Simulation summary

Q: What does SevenNet-l3i5 (machine-learned potential) give for a Co7Rh3(010) slab [Amm2] (12.8 Å thin film)?
A: The specific surface energy is 2.10 J/m².